| compound | space group | functional | root-mean-square band velocity at EF [10⁵ m/s] | plasma energy along the a direction [eV] | intraband plasma frequency for b-axis polarisation [eV] | plasma frequency ωp along c [eV] |
|---|---|---|---|---|---|---|
| Ta3VNi2 | #42 | r²SCAN | 2.21 | 3.48 | 2.33 | 2.79 |